DFT results

Calculations on CO adsorbed on bare monoclinic ZrO2(-111) (coverage 0.75 per nm², intact) with r2SCAN+rVV10 yield a minimum C-Zr distance between adsorbate C and surface Zr of 2.56 Å and a maximum change in C–O bond length upon adsorption of -0.004 Å.